DFT results

| Formula | Space group | Functional | Computed band gap [eV] |
|---|---|---|---|
| ferric phosphate | No. 5 | HSE06 | 4.28 |
| α-LiAlO2 | R-3m | HSE06 | 8.42 |